additional gold atom in the amorphous As$_{2}$Se$_{3}$ matrix, total cell charge +3, mean over cells of the lowest-energy site / DFT-r2SCAN (remark: this method missed its lab check; a learned potential made the glass; the guest binds to a flaw of the glass in some cells) / distance from Au to its nearest atom 2.42 Å
iridium (space group Fm$\bar{3}$m, no. 225), substitutional Au on the Ir site at the 1/2⟨110⟩ edge dislocation, 1/2⟨110⟩(111) slip system, dislocation line along ⟨112⟩, one defect every 9.4 Å along the dislocation / DFT-PBEsol / distance from Au to its nearest atom (at the core) 2.67 Å / Löwdin charge of Au (at the core) 0.47 e / distance of its best site from the core's centre 3.5 Å / excess Voronoi volume of its best site in the clean core 8.3 %